Calculated properties

At the DFT (PBEsol) level, rhombohedral BeGePAs [R3m] shows a density of states within about 0.4 eV of the Fermi level of 0.099 states/eV per atom.
At the DFT (PBEsol) level, indium substituting for tin (In_Sn) in a sheet of SnZrSe4 (1 out of 6) shows a work function of 5.93 eV.
At the DFT (PBEsol) level, Pt substituting for Pd in Pd [Fm-3m] (1 in 27) (remark: doubtful) shows a density of states within about 0.4 eV of the Fermi level of 1.571 states/eV per atom.
At the DFT (PBEsol) level, a neutral vanadium vacancy defect (Va_V) in tetragonal VTa2 [I4/mmm] (Ta-rich environment, 27 atoms per supercell) shows a formation energy of 2.44 eV.
According to r2SCAN meta-GGA, calcium substituting for strontium (Ca_Sr) in hexagonal PtSrAs [P63/mmc] (x_Ca = 12.5%) has a lattice constant a of 4.254 Å, a lattice constant c of 8.998 Å, a mean distance from the doped site to its 12 nearest neighbours of 3.304 Å and a change in volume per atom of -0.900 %.
According to DFT (PBE), the (11-20) surface of LuF3 [P-3m1] (5.8 Å film) has a surface energy of 0.44 J/m2.
According to DFT (PBEsol), the (001) surface of Hf2NbN3 [Immm] (4.7 Å film) has a work function of 3.83 eV.
At the DFT (PBEsol) level, a thin (0001)-oriented layer of Sn2Cr (thickness of about 7 Å, with substitution of the outermost Cr by Mo) shows a magnetic moment of 0.49 μB/atom.
According to DFT (PBEsol), a monoclinic SiGe(010) slab [Cm] (slab thickness 7.9 Å, H-passivated) has a calculated band gap of 1.06 eV. When Si0.5Ge0.5 (alloy, amorphous) is measured, the optical gap is 1.45 eV (film, hydrogenated a-Si,Ge:H, about 50 at.% Ge, glow discharge, Tauc plot).
According to r2SCAN meta-GGA, tin substituting for antimony (Sn_Sb) in rhombohedral In2PSb [R3m] (1 out of 7) has a lattice constant a of 4.378 Å, a lattice constant c of 21.88 Å, a mean distance from the doped site to its 4 nearest neighbours of 2.749 Å and a change in volume per atom of -0.191 %.
At the PET-OMAD-S+D3(BJ) (machine-learned potential) level, a two-dimensional crystal of monoclinic MoWS2Te2 [Cm] (1L) shows a cleavage energy of 0.85 J/m2.
At the DFT (PBEsol) level, an orthorhombic SnNiCu2(100) slab [Pmmn] (film 4.3 angstroms in thickness) shows a work function of 4.58 eV.